DFT results

| crystal | symmetry | functional | volume [A^3/atom] |
|---|---|---|---|
| tetragonal PtRh2Ni2 | I4/mmm | r²SCAN | 12.9 |
| rhombohedral RuPd3O8 | R-3m | r²SCAN | 13.2 |